Crystal, Symmetry, Functional, Remark, Net moment [μB/atom]
Cu4 S4 Ti1, I-42m, r2SCANh, -, 0.00
Cl2 F2 K1 Rb1, I4mm, r2SCAN+rVV10, -, 0.00
ZrAgAl, F-43m, r2SCAN, -, 0.00
Be2 Ir1 Nd1 Pt2, Cmmm, r2SCAN+rVV10, 4f moments left out, 0.00